DFT results

We ran scalar-relativistic LDA on an isolated pair of neutral Ge and Y atoms (lowest electronic state found, relative to the separate atoms) (remark: not checked against measurements) and found that its V(r = 0.3 Å) is 7990.0 eV, its V(r = 0.35 Å) is 5386.1 eV, its V(r = 0.4 Å) is 3739.9 eV, its V(r = 0.45 Å) is 2665.3 eV, its V(r = 0.5 Å) is 1964.6 eV and its V(r = 0.6 Å) is 1080.7 eV.
When a free pair of neutral neon and bromine atoms (lowest electronic state found, relative to the separate atoms) is calculated with scalar-relativistic PBE0 (remark: not checked against measurements), the V(r = 1 Å) is 56.10 eV, the V(r = 1.1 Å) is 36.28 eV, the V(r = 1.2 Å) is 24.35 eV, the V(r = 1.3 Å) is 16.84 eV, the V(r = 1.4 Å) is 11.83 eV and the V(r = 1.5 Å) is 8.324 eV.
We ran scalar-relativistic ωB97M-V on a free pair of neutral chlorine and molybdenum atoms (lowest electronic state found, relative to the separate atoms) (remark: not checked against measurements) and found that its V(r = 0.25 Å) is 7759.8 eV, its V(r = 0.3 Å) is 5108.3 eV, its V(r = 0.35 Å) is 3562.2 eV, its V(r = 0.4 Å) is 2510.8 eV, its V(r = 0.45 Å) is 1786.5 eV and its V(r = 0.5 Å) is 1308.6 eV.
When an isolated pair of neutral Ta and Tl atoms (lowest electronic state found, relative to the separate atoms) is calculated with scalar-relativistic r2SCAN (remark: not checked against measurements), the V(r = 0.45 Å) is 7791.6 eV, the V(r = 0.5 Å) is 5448.0 eV, the V(r = 0.6 Å) is 2788.2 eV, the V(r = 0.7 Å) is 1544.1 eV, the V(r = 0.8 Å) is 894.3 eV and the V(r = 0.9 Å) is 536.5 eV.